Computed values

Compound	Space group	System	Theory	Remark	Result
ordered ZnSnAs1.5P0.5	C2	(001)-oriented surface, terminated by half a plane of As over Zn	r2SCAN+rVV10	-	outer atoms move out from slab middle (As) -0.16 Å
Sn5Li13	P-3m1	(0001)-oriented surface, terminated by Li over Sn, Li and Li	r²SCAN	-	work function 2.6 eV
MgCaSrSbAs	Cmc21	C-on-Sb substitution (C(Sb))	r2SCAN+rVV10 with HSE06 band edges	further charges may be stable	zero phonon line (electron capture at charge 0) 0.80 eV; relaxation energy (electron capture at charge 0) 0.37 eV; mean phonon energy (electron capture at charge 0) 23 meV; lower bound on the Huang Rhys factor (electron capture at charge 0) 15.9; classical barrier to nonradiative capture (electron capture at charge 0) 0.13 eV; emission peak if radiative (electron capture at charge 0) 0.43 eV
PbSb2O6-type CaSb2O6	P-31m	O vacancy	r2SCAN with HSE06 band edges	-	emission width at 300 K (electron capture at charge +2) 0.69 eV